First-principles data

| Formula | Space group | Theory | Result |
|---|---|---|---|
| triclinic CsPt(SO4)2 | P-1 | r²SCAN | rms displacement along one axis at 0 K (Cs) 0.048 Å; rms displacement along one axis at 0 K (Pt) 0.035 Å; rms displacement along one axis at 0 K (S) 0.047 Å; rms displacement along one axis at 0 K (O) 0.066 Å |
| monoclinic LuP3O9 | Cc | r²SCAN | rms displacement along one axis at 0 K (Lu) 0.033 Å; rms displacement along one axis at 0 K (P) 0.042 Å; rms displacement along one axis at 0 K (O) 0.064 Å |
| triclinic ZnIn2Te3S | P1 | r2SCAN+rVV10 | rms displacement along one axis at 0 K (Zn) 0.051 Å; rms displacement along one axis at 0 K (In) 0.043 Å; rms displacement along one axis at 0 K (Te) 0.042 Å; rms displacement along one axis at 0 K (S) 0.055 Å |
| tetragonal AgMgAsO4 | I-4 | r²SCAN | rms displacement along one axis at 0 K (Ag) 0.051 Å; rms displacement along one axis at 0 K (Mg) 0.054 Å; rms displacement along one axis at 0 K (As) 0.040 Å; rms displacement along one axis at 0 K (O) 0.064 Å |
| CuPt-type In0.5Ga0.5As | - | r2SCAN+rVV10 | rms displacement along one axis at 0 K (In) 0.042 Å; rms displacement along one axis at 0 K (Ga) 0.045 Å; rms displacement along one axis at 0 K (As) 0.042 Å |
| monoclinic SiOF2 | P21 | r2SCAN+rVV10 | rms displacement along one axis at 0 K (Si) 0.053 Å; rms displacement along one axis at 0 K (O) 0.070 Å; rms displacement along one axis at 0 K (F) 0.077 Å |
| monoclinic CuBS2 | P21 | r²SCAN | rms displacement along one axis at 0 K (Cu) 0.051 Å; rms displacement along one axis at 0 K (B) 0.064 Å; rms displacement along one axis at 0 K (S) 0.050 Å |
| monoclinic Pb3TiO5 (lead titanium oxide) | P21 | r²SCAN | rms displacement along one axis at 0 K (Pb) 0.037 Å; rms displacement along one axis at 0 K (Ti) 0.041 Å; rms displacement along one axis at 0 K (O) 0.066 Å |
| monoclinic Ag2FeSiS4 | Pc | r²SCAN | rms displacement along one axis at 0 K (Ag) 0.055 Å; rms displacement along one axis at 0 K (Fe) 0.050 Å; rms displacement along one axis at 0 K (Si) 0.049 Å; rms displacement along one axis at 0 K (S) 0.053 Å |
| Ca2GaSbSe5 | Cmc21 | r2SCAN+rVV10 | rms displacement along one axis at 0 K (Ca) 0.059 Å; rms displacement along one axis at 0 K (Ga) 0.044 Å; rms displacement along one axis at 0 K (Sb) 0.041 Å; rms displacement along one axis at 0 K (Se) 0.045 Å |
| Cr2TiO4 | I41/amd | r2SCAN+U | rms displacement along one axis at 0 K (Cr) 0.045 Å; rms displacement along one axis at 0 K (Ti) 0.041 Å; rms displacement along one axis at 0 K (O) 0.061 Å |
| monoclinic MnRhTiS4 (manganese rhodium titanium sulfide) | Cm | r²SCAN | rms displacement along one axis at 0 K (Mn) 0.050 Å; rms displacement along one axis at 0 K (Rh) 0.037 Å; rms displacement along one axis at 0 K (Ti) 0.045 Å; rms displacement along one axis at 0 K (S) 0.049 Å |
| rhombohedral Y(HCO2)3 | R3m | r²SCAN | rms displacement along one axis at 0 K (Y) 0.037 Å; rms displacement along one axis at 0 K (H) 0.145 Å; rms displacement along one axis at 0 K (C) 0.061 Å; rms displacement along one axis at 0 K (O) 0.064 Å |
| tetragonal EuIrSi3 (europium iridium silicide) | I4mm | r²SCAN | rms displacement along one axis at 0 K (Eu) 0.034 Å; rms displacement along one axis at 0 K (Ir) 0.028 Å; rms displacement along one axis at 0 K (Si) 0.051 Å |
| InAlTe3 | Cc | r2SCAN+rVV10 | rms displacement along one axis at 0 K (In) 0.044 Å; rms displacement along one axis at 0 K (Al) 0.056 Å; rms displacement along one axis at 0 K (Te) 0.043 Å |
| rhombohedral CaBi2MnO6 (calcium bismuth manganese oxide) | R3 | r2SCAN+U | rms displacement along one axis at 0 K (Ca) 0.044 Å; rms displacement along one axis at 0 K (Bi) 0.033 Å; rms displacement along one axis at 0 K (Mn) 0.036 Å; rms displacement along one axis at 0 K (O) 0.060 Å |